First-principles data

SevenNet-l3i5 (machine-learned potential) predicts that HfZr2NbO8 (Amm2) (remark: without LO-TO splitting) has a highest zone-center phonon frequency of 649 cm-1.
PBE+D3(BJ) gives θ-CuGa2 a density of states within about 0.2 eV of the Fermi level of 0.265 states/eV per atom and a mean Fermi velocity of 10.68 10⁵ m/s.
GFN1-xTB (tight binding) gives tetragonal ordered Si0.75Sn0.25 (P-4m2) (+1.6% (001) biaxial strain) (remark: without LO-TO splitting) a highest zone-center phonon frequency of 442 cm-1.
HSE06 gives an ultrathin sheet of ordered Cd0.5Hg0.5Cl2 an electron affinity of 4.7 eV.
GGA-PBEsol gives hexagonal Al2InGaO6 (P-6m2) (P = 6 GPa) (remark: doubtful) a hole mass (harmonic mean over directions) of 1.652 m_e.
RPBE predicts that trigonal ordered Ga0.75Al0.25As (P3m1) has a calculated smallest direct gap of 0.307 eV. In experiments on Ga0.75Al0.25As (alloy, F-43m), the band gap is 1.81 eV (film, 300 K, direct, reflectivity).
GFN1-xTB (tight binding) gives trigonal C5Si7 (P3m1) (P = 1.5 GPa) a density of states within about 0.4 eV of the Fermi level of 0.154 states/eV per atom.
rigid-ion Morse (force field) predicts that BaCaTi2O6 (Imm2) (remark: doubtful) has a lowest optical phonon at the zone centre (negative if imaginary) of 45.21 cm⁻¹.
GW (G₀W₀@PBE) predicts that rhombohedral LiOH (R3m) ([0001] axis strained by -4.5%, remaining dimensions unchanged) has a calculated smallest direct gap of 7.878 eV.
GGA-PBEsol predicts that YSc2Al2N5 (R-3m) has a lowest optical phonon at the zone centre (negative if imaginary) of 96.49 cm⁻¹, a mean electronic relative permittivity of 8.934 and a long-wavelength refractive index (mean over directions) of 2.989.
GGA-PBEsol gives Ba2HfNbO6 (P4/mmm) a volume of 14 Å³/atom.
MACE-MPA-0 (machine-learned potential) predicts that trigonal AgInOSe (P3m1) has a formation energy of -0.5 eV/atom.